First-principles data

Ta2CH (P3m1, no. 156), (01-11) surface plane by r²SCAN -> surface formation energy 1.87 J/m2
Th5Be4Ga2Ge2Si3 (P-6m2) by r²SCAN -> net spin moment 0.00 μ_B/atom
Cu3Hg2Be2In2AlTe10 (C2, no. 5) by HSE -> V/N 28.9 A^3/atom
Cs2NaAsO3 (P213, no. 198) by r²SCAN+rVV10 -> net spin moment 0.00 μ_B/atom
HfPtSn (F-43m), (331) surface by r²SCAN (remark: may be polar) -> surface formation energy 2.00 J/m2
LaAgO3 (Pbcm) by HSE -> computed Eg^dir 2.74 eV
Ac2SbN (P4/nmm, no. 129), (001) surface plane by r²SCAN+rVV10 -> surface formation energy 0.46 J/m2
sodium indium sulfide (NaInS2) (R-3m, no. 166), (10-14) surface plane by r²SCAN -> surface formation energy 0.34 J/m2
NiO (Fm-3m), neutral Ni vacancy by r²SCAN+U with the RPA's correction -> nickel vacancy energy E_vac with the random-phase approximation (RPA) correction 3.31 eV
mercury vanadium oxide (Hg3V2O6) (P-1, no. 2) by r²SCAN+rVV10 -> mass per unit volume 8.05 g/cm^3, cohesion energy 4.39 eV atom⁻¹
barium thorate (BaThO3) (Pnma, no. 62) by r²SCAN -> incompressibility 117 GPa
Ti2BC (C2/m, no. 12) by r²SCAN -> V/N 10.7 A^3/atom
α-FeP4 (P21/c) by HSE -> computed Eg^dir 2.14 eV; vs measured: band gap = 0.32 eV (monoclinic, 300 K, thermal gap, twice the resistivity activation energy, resistivity vs temperature)
indium zirconium nitride (InZr4N4) (I4/mmm, no. 139) by r²SCAN -> net spin moment 0.00 μ_B/atom
NiSn2 intermetallic (Fm-3m, no. 225) by r²SCAN -> shear modulus G 36 GPa, modulus of elasticity 97 GPa
Na7Ga9S16 (P1) by r²SCAN+rVV10 -> mass per unit volume 3.16 g/cm^3, formation energy with respect to competing phases 30 meV atom⁻¹, cohesion energy 3.70 eV atom⁻¹